Computed values

1. LiNbTe2 (P63/mmc), neutral Nb-on-Te antisite, 32-atom cell: MS0 net magnetic moment of the simulation cell (spin only) 1 μB, max. atomic spin moment m_s 0.437 μB